First-principles data

cubic AsPtSe (space group P213) was studied in r2SCAN, where its number of electrons in occupied 4p states per Se atom equals 4.3 and its centroid of the occupied Se 4p PDOS (EF = 0) equals -4.74 eV.

VRh4Zn2Ge (space group P4/mmm) was studied in r2SCAN, where its number of electrons in occupied 4s states per Ge atom equals 1.4, its centroid of the occupied Ge 4s PDOS (EF = 0) equals -10.25 eV, its number of electrons in occupied 4p states per Ge atom equals 2.9 and its centroid of the occupied Ge 4p PDOS (EF = 0) equals -4.99 eV.

Ca3MgAu6Ge4 (space group Imm2) was studied in r2SCAN, where its number of electrons in occupied 5d states per Au atom equals 9.7, its centroid of the occupied Au 5d PDOS (EF = 0) equals -5.06 eV, its number of electrons in occupied 4s states per Ge atom equals 1.6, its centroid of the occupied Ge 4s PDOS (EF = 0) equals -8.92 eV, its number of electrons in occupied 4p states per Ge atom equals 3.4 and its centroid of the occupied Ge 4p PDOS (EF = 0) equals -3.42 eV.

KLiScBr5 (space group C2/c) was studied in r2SCAN+rVV10, where its number of electrons in occupied 3p states per K atom equals 6.0, its centre of gravity of the occupied K 3p states with respect to the top of the valence band equals -11.80 eV, its number of electrons in occupied 3d states per Sc atom equals 1.5, its number of electrons in occupied 4p states per Br atom equals 5.6 and its centre of gravity of the occupied Br 4p states with respect to the top of the valence band equals -1.25 eV.